formula  space group  functional  ΔE_f [eV atom⁻¹]
Al₃Sb₂P  #36  PBEsol  -0.24